Calculated properties

crystal & system & method & remark & oxygen-17 quadrupolar coupling C_Q [MHz] \\
\hline
low-density a-InGaZnO$_{4}$ model with ρ = 5.53 g·cm⁻³ & O atom (bonded to 1 In, 1 Ga and 1 Zn; 3.05 Å from the defect) at interstitial H (charge -1; as H on metal; nearest metals In at 1.9 Å, In at 2.3 Å, Ga at 3.2 Å, In at 3.2 Å and In at 3.3 Å) & LAK on r2SCAN geometries & such values missed their lab check; a learned potential made the glass; usually not the lowest form at this charge & 4.78 \\